{"compound": "amorphous form of InGaZnO4", "system": "In atom (neighbours O at 2.03, 2.12 and 2.21 Å; nearest metal Ga at 3.00 Å; 3.94 Å from the defect) with the most spin in its sphere at an O vacancy holding one H (charge 0; as H on metal; the missing O was bonded to 3 In and 1 Zn; nearest metals In at 2.1 Å, Zn at 2.3 Å, In at 2.5 Å, In at 2.8 Å and Ga at 3.0 Å)", "method": "r²SCAN", "remark": "a learned potential made the glass; this form is never the stable one in HSE06", "s-projected atomic spin population (PAW sphere) [electrons]": 0.201, "atomic p spin population (PAW sphere) [electrons]": 0.092, "d contribution to the atomic spin moment inside the PAW sphere [electrons]": -0.003}